Computed values

| formula | method | remark | result |
|---|---|---|---|
| LaRhO$_3$(001) on a Ge$_3$N$_4$(10-10) substrate | r2SCAN+rVV10 with HSE06 band edges | - | valence band step from Ge$_3$N$_4$ to LaRhO$_3$ -0.816 eV; conduction band step from Ge$_3$N$_4$ to LaRhO$_3$ -2.49 eV |
| I41/amd TiO2(101) on R-3c Ba3W2O9(01-12) | r2SCAN+rVV10 with HSE06 band edges | - | valence band step from Ba$_3$W$_2$O$_9$ to TiO$_2$ -0.213 eV; conduction band step from Ba$_3$W$_2$O$_9$ to TiO$_2$ -1.54 eV |
| WO$_3$(001) on a GdTaO$_4$(001) substrate | r2SCAN+rVV10 with HSE06 band edges | 4f levels left out | valence band step from GdTaO$_4$ to WO$_3$ -0.526 eV; conduction band step from GdTaO$_4$ to WO$_3$ -4.46 eV |
| SnSe$_2$(0001) on a BiO$_2$(111) substrate | r2SCAN+rVV10 with HSE06 band edges | - | valence band step from BiO$_2$ to SnSe$_2$ 0.930 eV; conduction band step from BiO$_2$ to SnSe$_2$ -0.110 eV |
| Pnma LaCrO3(001) on R3m BaTiO3(11-20), fit 2 | r2SCAN+rVV10 with HSE06 band edges | - | valence band step from BaTiO$_3$ to LaCrO$_3$ 0.969 eV; conduction band step from BaTiO$_3$ to LaCrO$_3$ 1.71 eV |
| I41/a CaMoO4(001) on C2/c Y2MoO6(010) | r2SCAN+rVV10 with HSE06 band edges | - | valence band step from Y$_2$MoO$_6$ to CaMoO$_4$ -0.850 eV; conduction band step from Y$_2$MoO$_6$ to CaMoO$_4$ 0.638 eV |
| CaMg$_2$N$_2$(0001) on a CdCN$_2$(01-12) substrate, fit 2 | r2SCAN+rVV10 with HSE06 band edges | - | valence band step from CdCN$_2$ to CaMg$_2$N$_2$ 0.922 eV; conduction band step from CdCN$_2$ to CaMg$_2$N$_2$ 0.631 eV |
| P63/mmc MoTe2(0001) on P42/mmc PtS(100) | r2SCAN+rVV10 with HSE06 band edges | - | valence band step from PtS to MoTe$_2$ -0.617 eV; conduction band step from PtS to MoTe$_2$ -0.975 eV |
| I41/amd TiO2(112) on P41212 MgAs4(100) | r2SCAN+rVV10 with HSE06 band edges | - | valence band step from MgAs$_4$ to TiO$_2$ -3.16 eV; conduction band step from MgAs$_4$ to TiO$_2$ -0.967 eV |
| SrO(100) on an orthorhombic CsPbBr$_3$(010) substrate | r2SCAN+rVV10 with HSE06 band edges | - | valence band step from CsPbBr$_3$ to SrO -0.640 eV; conduction band step from CsPbBr$_3$ to SrO 2.47 eV |
| ScVO$_4$(100) on a Pd$_3$P$_2$S$_8$(0001) substrate | r2SCAN+rVV10 with HSE06 band edges | - | valence band step from Pd$_3$P$_2$S$_8$ to ScVO$_4$ -1.14 eV; conduction band step from Pd$_3$P$_2$S$_8$ to ScVO$_4$ 0.473 eV |
| Zr$_2$N$_2$S(0001) on a RbTbS$_2$(0001) substrate | r2SCAN+rVV10 with HSE06 band edges | 4f levels left out | valence band step from RbTbS$_2$ to Zr$_2$N$_2$S -1.20 eV; conduction band step from RbTbS$_2$ to Zr$_2$N$_2$S -2.89 eV |
| GaS(0001) on a Sc$_2$O$_2$S(0001) substrate, fit 2 | r2SCAN+rVV10 with HSE06 band edges | - | valence band step from Sc$_2$O$_2$S to GaS -0.129 eV; conduction band step from Sc$_2$O$_2$S to GaS -1.09 eV |
| BeO(11-20) on a hexagonal CuI(10-10) substrate | r2SCAN+rVV10 with HSE06 band edges | - | valence band step from CuI to BeO -3.26 eV; conduction band step from CuI to BeO 3.74 eV |
| InGaZnO$_4$(11-20) on a LiF(100) substrate | r2SCAN+rVV10 with HSE06 band edges | - | valence band step from LiF to InGaZnO$_4$ 2.49 eV; conduction band step from LiF to InGaZnO$_4$ -6.38 eV |
| TiS$_3$(001) on an In$_2$O$_3$(100) substrate | r2SCAN+rVV10 with HSE06 band edges | - | valence band step from In$_2$O$_3$ to TiS$_3$ 2.07 eV; conduction band step from In$_2$O$_3$ to TiS$_3$ 0.558 eV |